Calculated properties

Sr2InBi5 (space group I4/mmm), on the lattice of Ca2InBi5 by PET-OMat-S (machine-learned potential) -> C44 21.33 GPa, Poisson's ratio (Voigt–Reuss–Hill average) 0.364, aggregate compressional wave velocity V_P 2.763 km s⁻¹, shear sound speed (polycrystalline) 1.279 km s⁻¹, θ_D from the mean sound velocity 137.0 K
CdPb5Se3Te3 (space group P3m1) by MACE-MPA-0 (machine-learned potential) -> C44 19.51 GPa, Poisson's ratio (Voigt–Reuss–Hill average) 0.342, aggregate compressional wave velocity V_P 2.807 km s⁻¹, shear sound speed (polycrystalline) 1.376 km s⁻¹, θ_D from the mean sound velocity 145.6 K
HgIn4Sb4Te (space group R3m) by MACE-MPA-0 (machine-learned potential) -> C44 13.03 GPa, Poisson's ratio (Voigt–Reuss–Hill average) 0.326, aggregate compressional wave velocity V_P 3.221 km s⁻¹, shear sound speed (polycrystalline) 1.637 km s⁻¹, θ_D from the mean sound velocity 164.9 K
Cr4GaNiS8 (space group F-43m) by DFT (PBEsol) -> C44 14.65 GPa, maximum local spin moment 2.584 μ_B, Poisson's ratio (Voigt–Reuss–Hill average) 0.402, aggregate compressional wave velocity V_P 5.358 km s⁻¹, shear sound speed (polycrystalline) 2.172 km s⁻¹, θ_D from the mean sound velocity 288.2 K
W2Zr3 (space group I4/mmm) by hybrid DFT (HSE06) -> C44 25.06 GPa, Poisson's ratio (Voigt–Reuss–Hill average) 0.368, aggregate compressional wave velocity V_P 3.789 km s⁻¹, shear sound speed (polycrystalline) 1.729 km s⁻¹, θ_D from the mean sound velocity 214.0 K
Hf5Mo2 (space group I4/mmm) by SevenNet-l3i5 (machine-learned potential) -> C44 21.13 GPa, Poisson's ratio (Voigt–Reuss–Hill average) 0.411, aggregate compressional wave velocity V_P 3.526 km s⁻¹, shear sound speed (polycrystalline) 1.369 km s⁻¹, θ_D from the mean sound velocity 168.1 K
ErLaLi2Si2 (space group P-3m1) by PET-OMat-S (machine-learned potential) -> C44 48.40 GPa, Poisson's ratio (Voigt–Reuss–Hill average) 0.186, aggregate compressional wave velocity V_P 4.982 km s⁻¹, shear sound speed (polycrystalline) 3.094 km s⁻¹, θ_D from the mean sound velocity 367.8 K
CrCu4 (space group I4/m) by SevenNet-l3i5 (machine-learned potential) -> C44 53.84 GPa, Poisson's ratio (Voigt–Reuss–Hill average) 0.375, aggregate compressional wave velocity V_P 4.623 km s⁻¹, shear sound speed (polycrystalline) 2.065 km s⁻¹, θ_D from the mean sound velocity 300.9 K
Mg2ScPd3 (space group P4/mmm) by PET-OMat-S (machine-learned potential) -> C44 46.55 GPa, Poisson's ratio (Voigt–Reuss–Hill average) 0.375
LaVGeN (space group P4/nmm) by PET-OMat-S (machine-learned potential) -> C44 84.70 GPa, Poisson's ratio (Voigt–Reuss–Hill average) 0.272, aggregate compressional wave velocity V_P 5.644 km s⁻¹, shear sound speed (polycrystalline) 3.157 km s⁻¹, θ_D from the mean sound velocity 406.4 K
Cu2HgSe4Si (space group I-42m) by MACE-MPA-0 (machine-learned potential) -> C44 29.12 GPa, Poisson's ratio (Voigt–Reuss–Hill average) 0.340, aggregate compressional wave velocity V_P 3.759 km s⁻¹, shear sound speed (polycrystalline) 1.852 km s⁻¹, θ_D from the mean sound velocity 216.5 K
F6NiPb2 (space group P-3m1) by DFT (PBEsol) -> C44 28.65 GPa, maximum local spin moment 1.647 μ_B, Poisson's ratio (Voigt–Reuss–Hill average) 0.354, aggregate compressional wave velocity V_P 3.709 km s⁻¹, shear sound speed (polycrystalline) 1.764 km s⁻¹, θ_D from the mean sound velocity 251.4 K
HfCr3Al2C2 (space group P3m1) by PET-OMat-S (machine-learned potential) -> C44 118.0 GPa, Poisson's ratio (Voigt–Reuss–Hill average) 0.209, aggregate compressional wave velocity V_P 6.401 km s⁻¹, shear sound speed (polycrystalline) 3.882 km s⁻¹, θ_D from the mean sound velocity 550.0 K
CdHg5S2Te4 (space group P3m1) by DFT (r2SCAN) -> C44 11.79 GPa, Poisson's ratio (Voigt–Reuss–Hill average) 0.359, aggregate compressional wave velocity V_P 2.912 km s⁻¹, shear sound speed (polycrystalline) 1.365 km s⁻¹, θ_D from the mean sound velocity 143.7 K
MnNi4PtRu2 (space group P4/mmm) by DFT (PBEsol) -> C44 161.3 GPa, Poisson's ratio (Voigt–Reuss–Hill average) 0.301, aggregate compressional wave velocity V_P 5.769 km s⁻¹, shear sound speed (polycrystalline) 3.078 km s⁻¹, θ_D from the mean sound velocity 448.1 K
Ca2CdO3 (space group P-3m1) by MACE-MPA-0 (machine-learned potential) -> C44 49.01 GPa, Poisson's ratio (Voigt–Reuss–Hill average) 0.281, aggregate compressional wave velocity V_P 6.202 km s⁻¹, shear sound speed (polycrystalline) 3.425 km s⁻¹, θ_D from the mean sound velocity 472.5 K